First-principles data

| compound | system | functional | remark | result |
|---|---|---|---|---|
| monoclinic Hf0.5Zr0.5O2 of space group P21/c doped with Y at a 3.12% cation-site fraction and H at a 1.56% anion-site fraction | relaxed lattice parameters and positions (zero stress), one Zr16Hf15YO63H SQS, no configurational averaging | HSE06 on r²SCAN+rVV10 geometries | not checked against measurements | total energy difference with respect to the polar Pca2_1 polymorph -62.7 meV per formula unit |
| hydroxylated α-Al2O3(0001) (15.3 bridging OH/nm²) | surface O atom (bonded to 2 Al, and to Zr of the adsorbate; level with the adsorbate-free surface's top heavy atom; one of 2 alike) beside the adsorbed product of the step O-H* + O-ZrCl3* → (O)2ZrCl2* + HCl (earlier: ZrCl4 binds at O-H and loses Cl as HCl), adsorbed at an areal density of 0.73/nm² | r²SCAN ΔSCF on r²SCAN+rVV10 geometries | its lab check passed, but had no case like this; the product may have lower forms | ΔBE(O 1s) vs. the substrate peak -0.02 eV; O 1s XPS shift due to initial-state effects, measured from the substrate's own peak 0.20 eV |
| a-Ga-Zn-O (cation ratio Ga:Zn = 2:1) | O atom (of a hydroxyl; neighbours Ga at 1.92 Å (which has 4 O), Zn at 2.01 Å (4 O), Zn at 2.18 Å (4 O); H at 0.985 Å; 0.98 Å from the defect) at interstitial H (charge +1; as a hydroxyl; nearest metals Ga at 2.4 Å, Zn at 2.5 Å, Ga at 2.7 Å, Ga at 2.8 Å and Zn at 2.8 Å), convolved with a 1 eV broadening function, energies calibrated on the observed peak of ZnO | r²SCAN with half a core hole | such values missed their lab check; a learned potential made the glass | O K-edge absorption onset at a cross section of 0.25 Mb 534.53 eV; E_centroid (O K-edge XAS, 528–548 eV) 540.54 eV; O K-edge NEXAFS peak position (1st of 2) 539.3 eV; position of the 2nd of 2 oxygen K-edge absorption peaks 541.7 eV |
| N3≡Ga• + SH near the polar-face SiO2/Al0.25Ga0.75N interface | 0.6 Å from interface 1 on the Al0.25Ga0.75N side, metal-face Al0.25Ga0.75N(0001) in contact with SiO2 | r2SCAN | one site in one model; the site was built around H, so may be tight; a lower structure may be missing; the passivant also bonds to other atoms; the passivant doesn't stay bonded at the defect; the defect moves or rebonds away from this site; its depth differs with its charge; not checked against measurements | binding energy (positive if bound) relative to a free SH radical, charge +1 before and after 1.11 eV |